| compound | space group | case | theory | wave-like tunneling fraction of κL at room temperature from the Boltzmann transport equation with a machine learning potential [%] | four-phonon scattering rate normalized to the total rate for heat-carrying phonons at room temperature (BTE with MLP force constants) [%] | phonon mean free path at 50% cumulative lattice thermal conductivity at room temperature (BTE, machine-learning potential) [nm] | lattice thermal conductivity κa at room temperature (Boltzmann transport, ML potential) [W m-1 K-1] | κph,b (300 K, MLIP + BTE) [W m-1 K-1] | lattice thermal conductivity along [001] at room temperature obtained by solving the BTE with MLIP force constants [W m-1 K-1] | experimental value |
|---|---|---|---|---|---|---|---|---|---|---|
| V2O5 | C2/m | temperature: 300 | Boltzmann equation in PET-MAD, on a structure that the potential relaxed and DFT didn't | 7.72 | 16.9 | 11.1 | 4.56 | 7.03 | 2.02 | V2O5 (Pmmn): thermal conductivity 4.4 W/(m K) (298 K) |
| SnGeSi4 | P-3m1 | temperature: 300 | Boltzmann equation in PET-MAD, on a structure that the potential relaxed and DFT didn't | 0.66 | 7.4 | 136.4 | 45.00 | 45.00 | 19.23 | - |